First-principles data

[r2SCAN+U] Bi2FeAlO6 in R3, at 300 K: median phonon MFP for thermal transport = 51 nm, median vg of heat-carrying phonons = 2.8 km/s, thermal-conductivity-weighted median phonon lifetime = 14 ps